Compound, Symmetry, System, Functional, Remark, Result, experimental value
PdCu2Sn2(11-20) surface, No. 187, 8.8-Å-thick slab, vdW-DF-cx, doubtful, density of states N(E) averaged over approximately EF ± 0.2 eV 0.491 states/eV per atom, -
La3Pt4Ge2, No. 12, "neutral La vacancy defect (site 1 of 2), 27-atom cell, μi = μi(pure element)", DFT (r2SCAN), doubtful: it includes the strain energy of another functional's geometry, formation energy 4.82 eV, -
KIO3, No. 161, "Rb on the K site, substitution level 1/6", GW (G₀W₀@HSE06), -, calculated largest spacing between adjacent energy levels near the Fermi level 5.363 eV; calculated energy of the lowest unoccupied state relative to the highest occupied state 5.363 eV, "undoped KIO3 (P1): optical gap = 4.02 eV (single crystal, 298 K, optical absorption edge)"
ordered PtS0.5Se0.75Te0.75, No. 8, -, r2SCAN+D3(BJ), -, density of states N(E) averaged over approximately EF ± 0.4 eV 0.307 states/eV per atom, -
BeCu2SiTe4, I-42m, -, DFT (r2SCAN), -, E_f -0.18 eV atom⁻¹, -
Cu7Ge, Fm-3m, "Sb substituting for Ge, 1 in 4", DFT (r2SCAN), -, lattice constant a 7.292 Å; mean distance between the dopant and its 12 nearest neighbours 2.643 Å; relative change in mean atomic volume 2.063 %, -
MgMn2Rh3, No. 123, "Sn on the Mg site, substitution level 1/4", PBEsol+DMFT, -, largest long-lived d-shell local moment in the paramagnetic state 3.865 Bohr magnetons; max. instantaneous d moment 3.987 Bohr magnetons, -
Ta3MoS6Se2, No. 44, "neutral interstitial N atom, 24-atom cell, μi = μi(pure element)", rVV10, -, formation energy 1.37 eV, -
Cu2InAlTe4, I-4, "Ge substituting for In, 1 in 5", DFT (PBEsol), "doubtful: the k-mesh, or the interpolation on it, may be too coarse", net spin magnetisation per cell 0.233 Bohr magnetons; largest atomic spin magnetic moment 0.025 Bohr magnetons, -
Ta2Co3, No. 43, -, PET-OMat-S (machine-learned potential), -, "Hill shear modulus 62.42 GPa; E_VRH 171.1 GPa; Poisson's ratio (Voigt–Reuss–Hill average) 0.370; speed of sound (longitudinal, polycrystalline) 4.771 km s⁻¹; transverse sound velocity vt of the polycrystalline aggregate 2.165 km s⁻¹; Debye temperature from elastic wave velocities 305.7 K", -
Ti3Ta2Al2C3, No. 166, -, DFT (PBEsol), -, density of states N(E) averaged over approximately EF ± 0.4 eV 0.312 states/eV per atom, -
Y4S3O4, No. 38, -, WC, doubtful: it includes the strain energy of another functional's geometry, E_f -3.16 eV atom⁻¹, -
Mg5Zn7Ge6O24, No. 1, -, optB88-vdW, doubtful: it includes the strain energy of another functional's geometry, E_f -2.10 eV atom⁻¹, -
chalcopyrite MgSiP2, No. 122, -, DFT (r2SCAN), -, Hill shear modulus 38.43 GPa; E_VRH 99.37 GPa; elastic stiffness c11 130.7 GPa; elastic stiffness c12 54.82 GPa; elastic stiffness c13 66.87 GPa; elastic stiffness c33 89.99 GPa, -
Mo2RuAl5, No. 123, "neutral Al vacancy defect (next to 8 Al and 4 Mo), cell size N_atoms = 32", TPSS, -, density of states N(E) averaged over approximately EF ± 0.4 eV 0.716 states/eV per atom, -
Co2PtNi3, No. 38, -, optPBE-vdW, doubtful: it includes the strain energy of another functional's geometry, E_f 0.01 eV atom⁻¹, -
Mg4TiPt5, P4/mmm, "(110) surface, 6.2 Å film", hybrid DFT (HSE06), -, electron work function 4.23 eV, -
TeSe2, C2, -, r2SCAN+D3(BJ), -, lattice constant a 7.645 Å; b-axis lattice constant 4.275 Å; c 5.328 Å, -
ordered In2.5Ga0.5N2As, No. 8, "neutral In vacancy defect (site 2 of 5), 24-atom cell, μi = μi(pure element)", DFT (PBEsol), doubtful: it relaxed to a cell whose proportions differ from the given one's by over 8%, formation energy 3.63 eV, -
CdGePAs, No. 9, -, hybrid DFT (HSE06), -, calculated largest spacing between adjacent energy levels near the Fermi level 1.035 eV; calculated energy of the lowest unoccupied state relative to the highest occupied state 1.035 eV, -
MnPtF6(10-10) surface, No. 148, 7.6-Å-thick slab, DFT (PBEsol), not the ground state, surface formation energy 0.51 J m⁻², -
Sr5Cu3, No. 69, "Zn on the Cu site (8-fold site), substitution level 1/12", r2SCAN+rVV10, -, density of states N(E) averaged over approximately EF ± 0.4 eV 0.683 states/eV per atom, -
ZrCuGa(010) surface, No. 62, 4.1-Å-thick slab, DFT-LDA, -, electron work function 4.64 eV, -
Ba3In2Ge2, No. 71, -, r2SCAN+SOC, doubtful: it includes the strain energy of another functional's geometry, E_f -0.66 eV atom⁻¹, -
ordered Ge0.5Sn0.5O2, No. 109, -, DFT (PBEsol), -, volumetric mass density 6.518 g cm⁻³; average nearest-neighbor distance ⟨dNN⟩ 1.914 Å; lattice constant a 6.528 Å; c 6.106 Å; average distance from Sn to its 6 nearest neighbors 2.047 Å, -
SrZnSn2, P21/m, -, DFT (r2SCAN), -, density of states N(E) averaged over approximately EF ± 0.2 eV 0.222 states/eV per atom, -
β′-Mg9Si5, -, "Al on the Mg site (11-fold site), substitution level 1/18", DFT (PBEsol), -, density of states N(E) averaged over approximately EF ± 0.4 eV 0.186 states/eV per atom, -
SrIn2Bi(100) surface, No. 59, 4.9-Å-thick slab, DFT (PBEsol), -, calculated band gap Eg 0.00 eV, -
LaZnSi(11-20) surface, No. 194, 8.3-Å-thick slab, r2SCAN+rVV10, -, density of states N(E) averaged over approximately EF ± 0.2 eV 0.620 states/eV per atom, -
Ti2PdS6, No. 2, -, rev-vdW-DF2, -, calculated band gap Eg 0.26 eV, -
ordered LiSn0.5Ge0.5S2, No. 8, "neutral Ge vacancy defect, cell size N_atoms = 32", hybrid DFT (HSE06), -, mean radial displacement of the defect's first coordination shell (positive outward) 0.116 Å; displacement d_max of the most displaced host atom 1.169 Å, -
SnBiSe, No. 156, -, r2SCAN+rVV10, -, cell volume per atom 30.2 Å³ per atom, -